When the initial uptake of dicarbonyl(methylcyclopentadienyl)(nitrosyl)molybdenum with no inhibitor on bare Mo(110) versus methylated amorphous SiO2 (a model of SiOCH), with 2.8 Si-CH3 and 1.4 OH per nm² (precursor at 10 Pa) is calculated with transition-state theory on rev-vdW-DF2//r2SCAN+rVV10 (no better than guessing on published processes) (remark: this method missed its lab check on sticking probabilities; first steps on ideal surfaces, not a film's selectivity; one patch of a glass that a learned potential made; the slab may have a lower form; this approach missed its lab check on selectivity; uptake on Mo(110) may be too high), the log10 of the uptake rate ratio of Mo(110) to SiOCH at 150 °C is 13.2, the log10 of the uptake rate ratio of Mo(110) to SiOCH at 250 °C is 11.8 and the log10 of the uptake rate ratio of Mo(110) to SiOCH at 350 °C is 10.8.